At the DFT-r2SCAN level, Rb2PbBr4 [C2/m, #12] (at the lattice parameters of Rb2PbI4) shows a mean nearest-neighbour distance of 3.188 angstrom and an average first-shell bond length around the Br site of 3.117 angstrom. At the DFT-r2SCAN level, Au6In5 [C2/m, #12] (-4.5% axial strain in the [100] direction) shows a cell volume per atom of 21.1 Å³ per atom.